Simulation summary

(110)-oriented monoclinic Cs2HfCl4Br2 surface (C2/m), 12.7 Å thin film / HSE06 / mean nearest-neighbor separation: 2.746 Å / film thickness t from the outermost nuclear positions: 10.48 Å / shortest interatomic distance d_min: 2.431 Å
(11-20)-oriented rhombohedral Zr2S3 surface (R-3), 6.1 Å thin film / LDA / E_vac − EF: 4.66 eV
Nb8Fe (Fmmm), (001) surface, 6.8 Å film / PBEsol+SOC / E_vac − EF: 4.73 eV
rock-salt ScN (Fm-3m), Re_{Sc} center, 12.5% Re doping / GGA-PBEsol / unit cell dimension a: 4.413 Å / average distance from the impurity site to the 6 nearest atoms: 2.168 Å / change in cell volume per atom: -3.538 %
PdPtGe (P63mc), (10-10) surface, 3.5 Å film / HSE06 (remark: doubtful: it includes the strain energy of another functional's geometry) / surface energy γ: 1.55 J m⁻²
Pd3Se (Cmcm) / HSE06 (remark: doubtful: it includes the strain energy of another functional's geometry) / formation energy: -0.35 eV atom⁻¹
monoclinic Na5HCl2F2 (C2/m) / SevenNet-0+D3(BJ) (machine-learned potential) / atomic volume: 16.4 Å³ per atom
orthorhombic ordered K0.5Na0.5C (Pnma), Sr_{K} center, 1 in every 8 substituted / r2SCAN+D4 / energy of substitution: 0.59 eV
(100)-oriented tetragonal HfTiTa2Ge2 surface (I4mm), 7.6 Å thin film / mBEEF / electronic DOS in a window of about ±0.2 eV centered on the Fermi energy: 1.050 states/eV per atom
monoclinic Mo3VSe7Te (Cm) / r2SCAN+SOC / electronic DOS in a window of about ±0.4 eV centered on the Fermi energy: 0.404 states/eV per atom
(100)-oriented tetragonal BaBiS2F surface (P4/nmm), 6.3 Å thin film / GGA-PBEsol / E_vac − E_CBM: 4.00 eV
BaPt4In6 (I-42m) / PET-MAD-S 1.6 (machine-learned potential) / elastic stiffness c44: 44.47 GPa / Poisson's ratio from the Hill-averaged bulk and shear moduli: 0.294 / longitudinal sound velocity vl (polycrystalline): 3.805 km s⁻¹ / shear sound speed (polycrystalline): 2.054 km s⁻¹ / Debye temperature ΘD from the average sound velocity: 239.9 K
RbNaCuSb (P21/m) / WC (remark: doubtful: it includes the strain energy of another functional's geometry) / formation energy: -0.28 eV atom⁻¹
orthorhombic CsMg2Zn2As3 (Pmmm), Au_{Zn} center, 1 in every 8 substituted / PET-OMAD-S (machine-learned potential) / energy of substitution: 0.34 eV
RbKAuP (Ama2), neutral H interstitial, 32-atom cell / r²SCAN / calculated largest eigenvalue gap in the neighborhood of the Fermi level: 1.104 eV / calculated electronic gap between occupied and empty levels: 0.000 eV
Nb2Mo2S7Se (P3m1), neutral S vacancy (site 7 of 7), 36-atom cell, from the pure elements / rev-vdW-DF2 / defect formation enthalpy ΔHf: 2.92 eV